## W₂MoGe₆ (C222)
PET-OMAD-S (machine-learned potential) results
mean atomic volume: 14.9 Å^3/atom